Calculated properties

| Formula | Symmetry | Case | Theory | Remark | Result |
|---|---|---|---|---|---|
| monoclinic HfO2 | - | Al_Hf–V_O, most stable configuration of each charge state | HSE | not checked against measurements | change in formation energy at a hydrostatic volume change of +1.5% (charge +1, Fermi level at the valence band top) 62 meV; change in formation energy at -2% biaxial strain in the (001) plane (charge +1, Fermi level at the valence band top) -406 meV; change in formation energy at +2% biaxial strain in the (001) plane (charge +1, Fermi level at the valence band top) 211 meV; change in formation energy at -1% strain under uniaxial stress along [100] (charge +1, Fermi level at the valence band top) -45 meV; change in formation energy at +1% strain under uniaxial stress along [100] (charge +1, Fermi level at the valence band top) 43 meV |
| bixbyite In2O3 | Ia-3, #206 | Al_In–C_O, most stable configuration of each charge state | HSE | it may have changed its form; not checked against measurements | change in formation energy at a hydrostatic volume change of +1.5% (charge +2, Fermi level at the valence band top) -135 meV |
| beta-Si3N4 | P6_3/m, #176 | C_N–O_i, most stable configuration of each charge state | HSE | the supercell may bias an open shell's anisotropy; a charge isn't stable at this strain; not checked against measurements | change in formation energy at a hydrostatic volume change of +1.5% (charge 0) -119 meV; change in formation energy at +2% biaxial strain in the (001) plane (charge 0) -269 meV |
| InGaZnO4 | P2/m, #10 | N_O–V_In, ordered cations, ground-state configuration in each charge state | HSE | the supercell may bias an open shell's anisotropy; a charge isn't stable at this strain; not checked against measurements | change in formation energy at a hydrostatic volume change of +1.5% (charge +1, Fermi level at the valence band top) -135 meV; change in formation energy at -1% strain under uniaxial stress along [100] (charge +1, Fermi level at the valence band top) 23 meV |
| anatase TiO2 | - | Al_Ti defect, most stable configuration of each charge state | HSE | an unsure charge correction; not checked against measurements | change in formation energy at a hydrostatic volume change of +1.5% (charge -1, Fermi level at the valence band top) 62 meV; change in formation energy at +2% biaxial strain in the (001) plane (charge -1, Fermi level at the valence band top) -38 meV; change in formation energy at +1% strain under uniaxial stress along [100] (charge -1, Fermi level at the valence band top) -5 meV |
| corundum (Al2O3) | - | Zn_Al defect, most stable configuration of each charge state | HSE | the supercell may bias an open shell's anisotropy; it may have changed its form; not checked against measurements | change in formation energy at a hydrostatic volume change of +1.5% (charge 0) -119 meV; change in formation energy at +2% biaxial strain in the (001) plane (charge 0) -321 meV |